DFT results

LuB6 in Pm-3m, #221 was studied in DFT-PBEsol, where its volume equals 9.5 Å³ per atom. Within DFT-PBE, VIr3 in Pm-3m, #221 is found to have a density of states within about 0.2 eV of the Fermi level of 0.577 states/eV per atom and a mean Fermi velocity of 4.527 10⁵ m/s. Sr2ZnBi2 in Ibam, #72 (+1.2% uniaxial strain along [001]) was studied in DFT-r2SCAN, where its volume equals 34.0 Å³ per atom. Within DFT-PBE, CdZn4S5 in R3m, #160 (-2.4% biaxial strain in the (10-10) plane) is found to have an electron effective mass of 0.18 electron masses.